First-principles data

compound & case & method & remark & Cl 2p3/2 binding energy shift relative to Cl bonded to H in gas-phase HCl [eV] & Cl 2p3/2 BE shift, initial-state part (reference: Cl bonded to H in gas-phase HCl) [eV] & final-state component ΔE_final of the Cl 2p3/2 shift from Cl bonded to H in HCl gas [eV] \\
\hline
(101) surface of α-cristobalite SiO2 with a single-silanol density of 4.9 nm⁻² & Cl atom (in CH3Cl3W; bonded to W; accepting an H bond from O; one of 3 alike) of the adsorbed product of the step O-WCl4* + AlMe3 → O-WMeCl3* + AlMe2Cl (earlier: WCl5 binds at O-H and loses Cl as HCl), adsorption density 0.61 nm⁻² & r²SCAN ΔSCF on r²SCAN+rVV10 geometries & not checked against measurements; the product may have lower forms & -2.93 & -0.57 & -2.36 \\